Computed values

InGaZnO4 in the amorphous state, O atom (bonded to 3 In and 1 Zn; 2.67 Å from the defect) at an O vacancy (charge 0; the missing O was bonded to 2 In, 1 Ga and 1 Zn; nearest metals In at 2.1 Å, Zn at 2.2 Å, In at 2.3 Å, Ga at 2.4 Å and Zn at 3.3 Å) by HSE06 on r2SCAN geometries (remark: such values missed their lab check; a learned potential made the glass) -> ¹⁷O C_Q -1.68 MHz
amorphous In-Ga-Zn oxide (In:Ga:Zn = 10:1:1), O atom (bonded to 4 In at 2.14 to 2.22 Å), defect-free, quenched sample 3 by r2SCAN (remark: such values missed their lab check; a learned potential made the glass; the sign means little, as η is near 1) -> ¹⁷O C_Q -1.61 MHz, asymmetry parameter η of the electric field gradient tensor 0.91
amorphous In-Ga-Zn oxide (In:Ga:Zn = 1:1:2), O atom (bonded to 1 Ga and 2 Zn; 2.85 Å from the defect) at an O vacancy holding two H (charge +2; as one H on metal and a hydroxyl; the missing O was bonded to 1 In and 3 Zn; nearest metals Zn at 2.0 Å, Zn at 2.0 Å, In at 2.1 Å, Zn at 2.4 Å and Zn at 3.6 Å) by HSE06 on r2SCAN geometries (remark: such values missed their lab check; a learned potential made the glass) -> ¹⁷O C_Q 5.56 MHz
amorphous InGaZnO_x (In/Ga/Zn molar ratio 1/3/2), O atom (bonded to 2 Ga and 1 Zn; 2.64 Å from the defect) at an O vacancy (charge +2; the missing O was bonded to 2 In and 1 Ga; nearest metals Ga at 2.0 Å, Ga at 2.4 Å, In at 2.4 Å, In at 3.0 Å and Ga at 3.0 Å) by r2SCAN (remark: such values missed their lab check; a learned potential made the glass; includes a lasting rearrangement of the glass) -> ¹⁷O C_Q 4.50 MHz, asymmetry parameter η of the electric field gradient tensor 0.73
amorphous In-Ga-Zn oxide (In:Ga:Zn = 4:2:3), O atom (bonded to 3 In at 2.03 to 2.11 Å), defect-free, quenched sample 3 by r2SCAN (remark: such values missed their lab check; a learned potential made the glass) -> ¹⁷O C_Q 4.68 MHz, asymmetry parameter η of the electric field gradient tensor 0.21
In2O3 in the amorphous state, O atom (bonded to 4 In; 3.20 Å from the defect) at an O vacancy holding two H (charge +2; as one H on metal and a hydroxyl; the missing O was bonded to 4 In; nearest metals In at 2.0 Å, In at 2.1 Å, In at 2.7 Å, In at 2.8 Å and In at 3.8 Å) by r2SCAN (remark: such values missed their lab check; a learned potential made the glass) -> ¹⁷O C_Q 2.92 MHz, asymmetry parameter η of the electric field gradient tensor 0.37